First-principles data

compound  symmetry  case  method  remark  volume difference from the pure host crystal per indium atom [Å^3]
GaN  P6_3mc, no. 186  ordered alloy formed by replacing 1 out of every 4 Ga atoms with In, wurtzite, charge-neutral Ga3InN4 supercell, space group P3m1, In occupying entire (0001) planes  r2SCAN  good to about 1 Å³  8.0